non-crystalline SiO2 with 4.1 surface OH groups per square nanometer, reaction [C7H17NO2Si]H* + Ru(EtCp)2 → [C7H17NO2Si]Ru(EtCp)* + EtCpH (Ru(EtCp)2 = bis(ethylcyclopentadienyl)ruthenium) at a full inhibitor layer of (3-aminopropyl)triethoxysilane (bound by APTES + H* → SiC7H18NO2* + C2H6O; 1.4 per nm²), less one molecule per cell,, 1.45 nm² cell, gas at 10 Pa / transition-state theory on r2SCAN+rVV10 (remark: not checked against measurements; an unconfirmed saddle; one patch of a glass that a learned potential made; other bonds change too; the separated products may be too high; the slab has a lower form; with estimated vibrations) / log10 of the net rate per site in s⁻¹, ignoring competing reactions (250 °C) -21.5 / log10 of the net rate per site in s⁻¹, ignoring competing reactions (350 °C) -18.4
bare TiN(100), reaction Mo(cht)(CO)3 → C10H7MoO3* + H* (by C-H scission, on the surface's metal atoms; Mo(cht)(CO)3 = tricarbonyl(cycloheptatriene)molybdenum) at a full inhibitor layer of acetylacetone (enol) (bound by Hacac → C5H7O2* + ½ H2; 3.4 per nm²), 1.78 nm² cell / rev-vdW-DF2//r2SCAN+rVV10 (remark: not checked against measurements; from a constrained structure, not a true saddle) / transition-state energy (relative to the separated reactants) 4.59 eV / shift of the transition-state energy by the inhibitor (inhibited less uninhibited surface, each at its best site) 4.75 eV
Ge(100)-2×1:H, with a single H on every dimer atom, reaction Ge-H* + Si2H6 → Ge-SiH3* + SiH4, 1.28 nm² cell / ωB97M-V//r2SCAN+rVV10 with a CCSD(T) cluster correction (remark: not checked against measurements; other bonds change too) / reaction energy (from the separated reactants to the adsorbed products) -0.66 eV / reaction energy (from the separated reactants to the separated products) -0.48 eV / desorption energy of the gaseous product 0.18 eV
Si(100)-(2×1), with one NH2 and one H on each dimer, and every NH2 on the same side of the row versus amorphous SiO2 with 4.1 OH per nm², initial uptake of (cyclopentadienyl)tris(dimethylamido)hafnium with no inhibitor, precursor at 10 Pa / transition-state theory on rev-vdW-DF2//r2SCAN+rVV10 (no better than guessing on published processes) (remark: this method missed its lab check on sticking probabilities; first steps on ideal surfaces, not a film's selectivity; one patch of a glass that a learned potential made; the slab has a lower form; this approach missed its lab check on selectivity) / log10 of the uptake rate on nitrided Si over that on SiO2 (150 °C) -7.9 / log10 of the uptake rate on nitrided Si over that on SiO2 (250 °C) -8.1 / log10 of the uptake rate on nitrided Si over that on SiO2 (350 °C) -8.2
clean (0001) facet of Ru, bis(cyclopentadienyl)dimethylhafnium adsorbed on a full inhibitor layer of bis(dimethylamino)dimethylsilane (bound by SiMe2(NMe2)2 → SiC6H17N2* + ½ H2; 1.9 per nm²), less one molecule per cell,, 1.57 nm² cell / transition-state theory on r2SCAN+rVV10 (remark: not checked against measurements; with estimated vibrations) / Arrhenius activation energy of molecular desorption (250 °C) 1.72 eV / log10 of the prefactor of molecular desorption in s⁻¹ (250 °C) 20.3 / log10 of the rate constant of molecular desorption in s⁻¹ (150 °C) -0.2 / log10 of the rate constant of molecular desorption in s⁻¹ (250 °C) 3.8 / log10 of the rate constant of molecular desorption in s⁻¹ (350 °C) 6.4
non-crystalline HfO2 with 6.7 surface OH groups per square nanometer, reaction [C2H5O]* + Hf(MeCp)2Me(OMe) → Me* + [C2H5O]Hf(MeCp)2(OMe) (Hf(MeCp)2Me(OMe) = methoxo(methyl)bis(methylcyclopentadienyl)hafnium) at a full inhibitor layer of ethanol (bound by EtOH + OH* → C2H5O* + H2O; 5.9 per nm²), less one molecule per cell,, 1.19 nm² cell, gas at 10 Pa / transition-state theory on HSE06-D3(BJ)//r2SCAN+rVV10 (remark: not checked against measurements; from a constrained structure, not a true saddle; one patch of a glass that a learned potential made; with estimated vibrations) / log10 of the net rate per site in s⁻¹, ignoring competing reactions (150 °C) -26.9 / log10 of the net rate per site in s⁻¹, ignoring competing reactions (250 °C) -22.5 / log10 of the net rate per site in s⁻¹, ignoring competing reactions (350 °C) -19.6
m-ZrO2(-111) hydroxylated with 4.5 bridging OH nm⁻², tetrakis(dimethylamido)zirconium adsorbed on a full inhibitor layer of acetylacetone (enol) (bound by Hacac + OH* → C5H7O2* + H2O; 3.0 per nm²), 1.33 nm² cell / transition-state theory on HSE06-D3(BJ)//r2SCAN+rVV10 (remark: not checked against measurements; with estimated vibrations) / log10 of the rate constant of molecular desorption in s⁻¹ (150 °C) 11.9
clean (110) facet of W, reaction [C4H9S]* + SiH3(NiPr2) → NiPr2* + [C4H9S]SiH3 (SiH3(NiPr2) = (diisopropylamino)silane) at a full inhibitor layer of butanethiol (bound by BuSH → C4H9S* + ½ H2; 6.1 per nm²), 1.48 nm² cell, gas at 10 Pa / transition-state theory on optB88-vdW//r2SCAN+rVV10 (remark: not checked against measurements; from a constrained structure, not a true saddle; with estimated vibrations) / log10 of the rate constant of the reaction from the adsorbed state in s⁻¹ (250 °C) -67.7
amorphous WO3 with 4.1 OH per nm² (a model of tungsten's native oxide), carrying the product of O-H* + Ru(dmpd)2 → O-Ru(dmpd)* + Hdmpd, reaction Ru(dmpd)* + H2 → RuH* + Hdmpd, 1.46 nm² cell, gas at 10 Pa / transition-state theory on optB88-vdW//r2SCAN+rVV10 (remark: not checked against measurements; a structure isn't fully relaxed; one patch of a glass that a learned potential made; the precursor's own reaction is doubtful; the product can fall back, so it assumes a further step that takes 1 s) / log10 of the net rate per site in s⁻¹, ignoring competing reactions (150 °C) -9.5 / log10 of the net rate per site in s⁻¹, ignoring competing reactions (250 °C) -9.8 / log10 of the net rate per site in s⁻¹, ignoring competing reactions (350 °C) -10.0 / log10 of the net rate per site in s⁻¹, ignoring competing reactions (450 °C) -10.2
a-Al2O3 (F coverage: 7.2 nm⁻²), reaction Ru(tmm)(CO)3 → Ru(tmm)(CO)2* + CO (Ru(tmm)(CO)3 = tricarbonyl(trimethylenemethane)ruthenium) at a full inhibitor layer of (dimethylamino)trimethylsilane (bound by SiMe3(NMe2) → SiMe3(NMe2)*; 0.9 per nm²), 1.11 nm² cell / r2SCAN+rVV10 (remark: one patch of a glass that a learned potential made; the slab has a lower form) / Bader charge of the reacting F atom at the transition state -0.88 e / Bader charge of the reacting Ru atom at the transition state 0.87 e / Bader charge of the reacting C atom at the transition state 1.17 e
OH-covered Cu2O(100) (5.6 bridging OH per nm²), a model for native Cu oxide, reaction O-[C4H12NSi]* + HfCl4 → O-HfCl3* + [C4H12NSi]Cl at a full inhibitor layer of bis(dimethylamino)dimethylsilane (bound by SiMe2(NMe2)2 + H* → SiC4H12N* + C2H7N; 1.4 per nm²), less one molecule per cell,, 1.43 nm² cell, gas at 10 Pa / transition-state theory on r2SCAN+rVV10 (remark: not checked against measurements; with estimated vibrations) / log10 of the rate constant of the reaction from the adsorbed state in s⁻¹ (250 °C) -6.2
amorphous MoO3 with 4.1 OH per nm² (a model of molybdenum's native oxide), reaction O-[C4H12NSi]* + MoCl5 → O-MoCl4* + [C4H12NSi]Cl at a full inhibitor layer of bis(dimethylamino)dimethylsilane (bound by SiMe2(NMe2)2 + H* → SiC4H12N* + C2H7N; 2.0 per nm²), less one molecule per cell,, 1.46 nm² cell / r2SCAN+rVV10 (remark: not checked against measurements; an unconfirmed saddle; one patch of a glass that a learned potential made) / transition-state energy (relative to the separated reactants) 0.25 eV / activation barrier (from the adsorbed state) 1.69 eV
clean (111) facet of Cu, reaction Ru(tmm)(CO)3 → Ru(CO)3* + tmm* (Ru(tmm)(CO)3 = tricarbonyl(trimethylenemethane)ruthenium) at a full inhibitor layer of butanoic acid (bound by nPrCOOH → C4H7O2* + ½ H2; 6.1 per nm²), 1.48 nm² cell / r2SCAN+rVV10 (remark: not checked against measurements; a surface atom is drawn up, over an unknown barrier; from a constrained structure, not a true saddle; its electronic state is in doubt; the inhibitors move aside, over an unknown barrier) / transition-state energy (relative to the separated reactants) 3.51 eV / activation barrier (from the adsorbed state) 3.91 eV / shift of the transition-state energy by the inhibitor (inhibited less uninhibited surface, each at its best site) 4.05 eV
disordered RuO2 layer on Ru(0001), with 3.8 OH per nm² (a model of ruthenium's native oxide), carrying the product of O-H* + Ru(tmm)(CO)3 → O-Ru(CO)3(tmm·H)*, reaction Ru(CO)3(tmm·H)* + H2 → RuH(CO)3(tmm·H)* + H* (with that H on an atom that held the fragment), 1.57 nm² cell, gas at 10 Pa / transition-state theory on r2SCAN+rVV10 (remark: not checked against measurements; one patch of a glass that a learned potential made; the reference surface relaxed to a lower form; with estimated vibrations) / log10 of the prefactor of the reaction from the adsorbed state in s⁻¹ (250 °C) 11.6 / log10 of the rate constant of the reaction from the adsorbed state in s⁻¹ (250 °C) -1.3
(2×1)-reconstructed Si(100) with each dimer capped by one NH2 and one H (NH2 groups all on the same side of the row), reaction Si-H* + MoCl5 → Si-Cl* + MoHCl4, 1.18 nm² cell / r2SCAN+rVV10 / length of the new Si-Cl bond in the product 2.11 Å
clean (0001) facet of Co, reaction HfCl4 → HfCl3* + Cl* at a full inhibitor layer of trimethoxy(propyl)silane (bound by Si(nPr)(OMe)3 → SiC6H15O3* + ½ H2; 1.4 per nm²), 1.47 nm² cell / optB88-vdW//r2SCAN+rVV10 (remark: not checked against measurements) / reaction energy (from the separated reactants to the adsorbed products) -1.52 eV
hydroxyl-covered wurtzite ZnO(0001) (bridging OH coverage 5.6 nm⁻²), reaction MoO2Cl2 → MoO2Cl* + Cl* at a full inhibitor layer of (dimethylamino)trimethylsilane (bound by SiMe3(NMe2) + H* → SiC3H9* + C2H7N; 2.8 per nm²), 1.44 nm² cell, gas at 10 Pa / transition-state theory on HSE06-D3(BJ)//r2SCAN+rVV10 (remark: not checked against measurements; from a constrained structure, not a true saddle; the polar slab has an unscreened field; the top may be a constrained point on the way into the layer; with estimated vibrations) / Arrhenius activation energy of the reaction from the adsorbed state (400 °C) 0.47 eV / log10 of the rate constant of the reaction from the adsorbed state in s⁻¹ (400 °C) 7.7 / log10 of the forward rate per site in s⁻¹, ignoring the reverse reaction (400 °C) -2.9
bare TaN(100), cubic phase, distorted, reaction MoOCl4 → MoOCl3* + Cl*, 1.54 nm² cell / r2SCAN+rVV10 (remark: not checked against measurements; a structure isn't fully relaxed; other bonds change too; the ideal slab's distortion is peculiar to this cell) / reaction energy (from the separated reactants to the adsorbed products, with the surface annealed) -8.28 eV
wurtzite-type CoO(0001) surface with a bridging OH coverage of 5.7 nm⁻² (model of the native oxide of Co), tricarbonyl(trimethylenemethane)ruthenium adsorbed on a full inhibitor layer of butanethiol (bound by BuSH + OH* → C4H9S* + H2O; 5.7 per nm²), 1.40 nm² cell, gas at 10 Pa / transition-state theory on HSE06-D3(BJ)//r2SCAN+rVV10 (remark: not checked against measurements; with estimated vibrations) / log10 of the equilibrium fractional coverage by the intact molecule, ignoring reactions (250 °C) -11.2
bare Mo(110), reaction C8H20NSi* + H2 → SiMe2(nBu)(NMe2) + H* at a full inhibitor layer of butyl(dimethylamino)dimethylsilane (bound by SiMe2(nBu)(NMe2) → SiC8H20N* + ½ H2; 2.0 per nm²), 1.54 nm² cell / r2SCAN+rVV10 / Bader charge of the reacting C atom at the transition state -1.04 e / Bader charge of the reacting N atom at the transition state -1.45 e
clean (111) facet of Pt, reaction Ru(dmpd)2 → C14H21Ru* + H* (by C-H scission; Ru(dmpd)2 = bis(2,4-dimethylpentadienyl)ruthenium), 1.07 nm² cell / r2SCAN+rVV10 (remark: this method missed its lab check on barriers; a higher saddle may lie on the way; its electronic state is in doubt; the adsorbed molecule has a nearly broken bond) / activation barrier (from the adsorbed state) 1.24 eV